Formula; Symmetry; System; Functional; Result
Y₂IrSi; Amm2; -; mBEEF; E_form -0.88 eV per atom
ZrSn₃Se₈; P2/m; -; rVV10; calculated band gap 0.00 eV
Ba₂LaTaO₆; C2/m; -; HSE06; "unit-cell parameter a 10.51 Å; cell parameter along the b axis 6.085 Å; length of lattice vector c 6.148 Å; ρ_calc 7.133 g/cc; average nearest-neighbor distance ⟨d_NN⟩ 2.176 Å; conventional unit-cell parameter β 125.1 deg"
LuCu2; Fd-3m; on the lattice of LuIr2; MS2; electronic density of states near the Fermi level (within about 0.2 eV) 0.711 states/eV per atom